Calculated properties

crystal & symmetry & system & method & result \\
\hline
MoReSn₂Se₈ & P3m1 & on the lattice of MoReSn2S8 & rev-vdW-DF2 & density of states within about 0.4 eV of the Fermi level 0.502 states/eV per atom \\
Pd2Ag7Cu3Sn4 & Pm & -2.4% uniaxial strain along [001] & DFT-PBE & density of states within about 0.4 eV of the Fermi level 0.311 states/eV per atom \\
Hf₃W₃Al₂C₄ & P3̄m1 & - & DFT (LDA) & density of states within about 0.4 eV of the Fermi level 0.369 states/eV per atom \\
T2-Mo₅B₂Si & - & +2.4% biaxial strain in the (001) plane & DFT-PBEsol & density of states within about 0.4 eV of the Fermi level 0.633 states/eV per atom; energy relative to the unstrained cell 19.88 meV/atom; mean in-plane stress, positive in tension 10.21 GPa \\